## NbRuAl2 [I-4m2, No. 119], (100) surface plane, d_slab = 5.9 Å
GGA-PBEsol results
mean distance to the nearest neighbour: 2.633 Å
distance between the film's outermost nuclei: 4.087 Å
shortest distance between two atoms: 2.529 Å

## TiAlO3 [R3c, No. 161]
GGA-PBEsol results
density of states within about 0.4 eV of the Fermi level: 0.495 states/eV per atom
spin polarisation near the Fermi level: 91.61 %
largest spin moment on one atom: 0.679 μB
energy of mixing from Al2O3 and Ti2O3 in the R-3c structure: 141.7 meV/atom

## LiCo6P4 [P-6m2, No. 187], Te at the P position (9-fold site), x_Te = 12.5%
r²SCAN results
lattice constant a: 6.638 Å
lattice constant c: 3.322 Å
mean distance from the doped site to its 9 nearest neighbours: 2.421 Å
change in volume per atom: 5.529 %

## TiMo3C2N2 [P3m1, No. 156]
LDA results
net magnetic moment: 0.0 μB/atom

## RuIrO4 [Cmmm], (010) surface, 6.3 Å film
LDA results
calculated band gap: 0.0 eV

## HfZrSi2O8 [Pm], neutral O interstitial, 24-atom cell, from the pure elements
GGA-PBE results
formation energy: 1.5 eV

## V2MoO8, Sn at the vanadium position (site 2 of 2) in a sheet, 1/6 substitution
GGA-PBE results
remark: doubtful
electron affinity: 7.9 eV

## In5AlN6 [P3m1, No. 156], As at the N position (site 1 of 6), 1/18 substitution
GGA-PBEsol results
remark: doubtful: it includes the strain energy of another functional's geometry
substitution energy: 1.4 eV